First-principles data

With r²SCAN+rVV10, we obtain for one layer of pseudomorphic Nb on Ta(110) (remark: the added element's arrangement is assumed) a d-band center of surface-layer Nb relative to the Fermi level of 0.98 eV.